Formula, Space group, Method, Remark, Result
vanadium dihydride (110) grown on Sr2GeSe4(010), -, r2SCAN+rVV10, -, minimum distance across the interface d_min 2.37 Å; interface dipole potential 1.08 eV
Ni3Sn4(001) grown on Pt2Si3(10-10), -, r2SCAN+rVV10, -, interface separation energy 1.97 J/m^2; minimum distance across the interface d_min 2.26 Å; contact potential difference Φ(film) − Φ(substrate) -0.511 eV
YCu5(10-10) grown on ruthenium(10-11), -, r2SCAN+rVV10, -, interface separation energy 3.94 J/m^2; minimum distance across the interface d_min 2.43 Å; contact potential difference Φ(film) − Φ(substrate) -1.63 eV
yttrium dihydride (110) grown on sodium yttrium sulfide (10-14), -, r2SCAN+rVV10, this method failed a lab check: work of separation, interface separation energy 0.848 J/m^2
chromium aluminum carbide (0001) grown on yttrium oxyfluoride (0001), -, r2SCAN+rVV10, this method failed a lab check: work of separation, interface separation energy 0.695 J/m^2
monolayer GeS on VN(100), -, r2SCAN+rVV10 with HSE06 band edges, "this method failed a lab check: a barrier's change between two contacts, against spectra", n-type SBH 0.412 eV; p-type SBH 1.99 eV
Fm-3m Cu(100) on Pnma BaCu2S2(100), -, r2SCAN+rVV10, -, minimum distance across the interface d_min 2.35 Å; interface dipole potential 0.0958 eV
chromium titanium nitride CrTiN2, R-3m, r²SCAN, -, E_form -1.37 eV per atom
hafnium diboride (10-11) grown on BaAgSb(10-10), -, r2SCAN+rVV10, -, minimum distance across the interface d_min 2.25 Å; interface dipole potential 0.850 eV
hexagonal boron nitride (0001) grown on ceria(111), -, r2SCAN+rVV10, -, interface separation energy 0.377 J/m^2; minimum distance across the interface d_min 1.55 Å; interface dipole potential 0.739 eV
hafnium carbide (100) grown on c-BN(100), -, r2SCAN+rVV10, this method failed a lab check: work of separation, interface separation energy 2.17 J/m^2
PtSeTe/WTeS van der Waals heterostructure, -, r2SCAN+rVV10 with HSE06 band edges, -, conduction band offset Ec(top layer) − Ec(bottom layer) 0.558 eV